| formula | case | method | remark | result |
|---|---|---|---|---|
| substrate-free TiO2 film (tetragonal rutile, P42/mnm) with (100) orientation and 6 layers of cations | uncapped, biaxial strain: -2% | HSE06 on r²SCAN+rVV10 geometries | this method missed its lab check; the k-mesh can miss a band edge | ionisation energy from the bulk band edge (mean of both faces) 8.66 eV |
| bare monoclinic ZrO2(-111) | surface Zr atom (bonded to 8 O; 4.6 Å below the adsorbate-free surface's top heavy atom; one of 2 alike) beside reacted F2 (split into 2 × F (on Zr)), coverage 0.75 per nm² | r²SCAN ΔSCF on r²SCAN+rVV10 geometries | its lab check passed, but had no case like this; its calibration, in a metal, may not carry over; other products may be lower; less sure for a transition metal in a compound | BE(Zr 3d5/2) relative to E_vac of the surface prior to adsorption (single-line experimental calibration) 186.63 eV |
| isolated neutral He–Tc diatomic system | different orbitals for different spins, lowest state found | scalar-relativistic PBE0 | unlike r2SCAN's | net unpaired electron count at an internuclear distance of 0.07 Å 3 |
| one Ru atom on free-standing pristine monolayer MoS2 in the 1H phase, under 6% biaxial tension | - | HSE06+rVV10 on r²SCAN+rVV10 geometries | not checked against measurements; may not be converged; a trap on the path costs more to leave; assumes that the spin changes freely | activation energy for penetration of the sheet from the site where it lands 0.11 eV |
| the gas-phase dissociative electron attachment e⁻ + YMe2(OH) → YMe2 + OH⁻ | - | CCSD(T)//ωB97X-D3(BJ) | not checked against measurements | thermodynamic threshold (T = 0 K) 3.75 eV |
| α-quartz O2Si | (Ga_Si + H_i) complex, overall spin moment 1 μB when the defect charge is -1, 0 μB when it is -2, metastable arrangement when it is -1 | DD-r²SCAN + one-dimensional multiphonon theory with HSE06 coupling | one charge is never the lowest (negative U); the pair isn't bound at some charges; one vibration describes it poorly; the repulsion is overstated; depends on where the coupling is taken; such values missed their lab check badly, and real capture can be far faster | direct MPE electron capture cross section at 300 K (initial charge -1) 5.3e-18 cm² |
| 4H-CSi | (V_Si + F_i) complex, 4H polytype, charge 0, spin 3/2, on the hexagonal site of Si, about Cs symmetry, nucleus: Si with 4 C at 1.84 to 1.89 Å, 1.84 Å from the atom with the most spin, mean of 5 alike | PBEsol on HSE06 geometries | a state with opposed spins is lower; not HSE06's ground state; the isotropic part lacks core polarization | ²⁹Si Fermi contact term 8.76 MHz; axial component b of the ²⁹Si hyperfine tensor (A∥ = a + 2b) 0.08 MHz |
| α-GaN | diffusion of gallium-site beryllium via gallium vacancies, path: the lowest for long-range travel within one plane, charge -4 | r2SCAN | the pair may not be bound; a rival form or path lies close; not checked against measurements | pressure derivative of the migration barrier, dE_m/dP 6.0 Å^3; rate of change of the diffusion barrier with equibiaxial tensile strain in the (001) plane -171 meV/%; minimum strain derivative of the migration barrier over orientations, uniaxial stress along [100] (tensile strain positive) -77 meV/%; (∂Em/∂ε)_max over orientations, uniaxial stress along [100], tension positive -48 meV/% |